DFT results

| Compound | Symmetry | Theory | Remark | net magnetic moment μ [μB per atom] |
|---|---|---|---|---|
| HfRuB2 | Pnma | r²SCAN | - | 0.00 |
| RhHfO2(BO3) | Pc | r²SCAN | - | 0.00 |
| AuGaGeO5 | Pmma | r²SCAN | - | 0.00 |
| Zr2SiN4 | Pmna | r²SCAN | - | 0.00 |
| LiHg2FeTe4 | I-42m | r2SCAN+rVV10 | - | 0.00 |
| SrCaZnGeS5 | Pbca | r²SCAN | - | 0.00 |
| Ru2CuSn | P6_3/mmc | r²SCAN | - | 0.00 |
| ZrTa5C2 | P-6m2 | r²SCAN | - | 0.00 |
| LiCo2Rh | P4mm | r²SCAN | - | 1.13 |
| Sc4MgSi2 | Ibam | r²SCAN | the magnetic order is undecided | 0.00 |
| Hf4S5 | Pmn2_1 | r2SCAN+rVV10 | - | 0.00 |
| InIrO | P2_1/c | r²SCAN | - | 0.00 |